YAlBr6 in No. 15 was studied in an estimate of Ce³⁺'s light (r2SCAN+U ΔSCF and a learned potential's force constants, scaled to measurement), where its estimated Ce³⁺ 5d→4f emission energy equals 3.38 eV.

the (1 3 1) MgHf5N6 surface in No. 12 was studied in DFT (r2SCAN), where its work function equals 1.94 eV.

When LiF (Fm-3m) is measured, the shear modulus is 46 GPa (polycrystal, 298 K) and the Young's modulus is 91 GPa. zinc-blende lithium fluoride was studied in DFT (r2SCAN), where its shear modulus G equals 22 GPa and its Young's modulus (Y) equals 58 GPa.

C15 YPt2 was studied in DFT-PBEsol, where its bulk modulus B_0 equals 184 GPa.

Nd2Rh2Al in Immm was studied in DFT (r2SCAN), where its mass density equals 8.06 g/cc, its energy above the lowest-energy combination of other phases equals 7 meV per atom and its DOS at E_F equals 0.54 per eV per atom.

Within DFT (r2SCAN), MnFe2B3 in No. 51 is found to have an E_f of -0.19 eV/atom.

Sr10Sb2Te7 in No. 119 was studied in G0W0 with spin-orbit coupling, where its calculated band-gap energy equals 1.46 eV.

Within DFT (r2SCAN), TaAu2 in No. 63 is found to have a bulk modulus B_0 of 199 GPa.